Computed values

* Ta3B2(110) (P4/mbm)/NbSb2(001) (C2/m): r2SCAN+rVV10 work of separation W_sep 3.76 J/m2, shortest distance across the interface 2.68 angstrom, ΔΦ (film relative to the substrate) 1.17 eV
* NbP(103) (I41md)/Sb(0001) (R-3m): r2SCAN+rVV10 work of separation W_sep 0.864 J/m2, shortest distance across the interface 2.67 angstrom, ΔΦ (film relative to the substrate) 0.746 eV